rhombohedral Ti3Mo2 (space group No. 166), (0001) plane strained biaxially by +1% | r²SCAN | a: 4.539 Å | c-axis lattice parameter: 13.78 Å | calculated density: 6.796 g/cm³ | average nearest-neighbor distance ⟨dNN⟩: 2.647 Å | shortest Ti–neighbor distance in the first coordination shell: 2.697 Å | maximum first-shell Ti–neighbour separation r_max: 3.220 Å
rhombohedral ordered In0.2Al0.8P0.2As0.8 (space group No. 160), +0.75% [0001] uniaxial strain | r²SCAN | a: 4.037 Å | c-axis lattice parameter: 50.02 Å | calculated density: 3.905 g/cm³ | average nearest-neighbor distance ⟨dNN⟩: 2.455 Å | shortest P–neighbor distance in the first coordination shell: 2.387 Å | maximum first-shell P–neighbour separation r_max: 2.443 Å